First-principles data

Crystal & Space group & Theory & Density of states N(E) averaged over approximately EF ± 0.2 eV [states/eV per atom] & Arithmetic mean of the Voigt and Reuss shear moduli [GPa] & Hill Young's modulus EH [GPa] & Hill-averaged Poisson ratio & Aggregate compressional wave velocity VP [km/s] & Polycrystalline transverse sound velocity [km/s] \\
\hline
V5Pt & C2/m & DFT (PBEsol) & 0.763 & 84.69 & 225.8 & 0.333 & 5.986 & 2.995 \\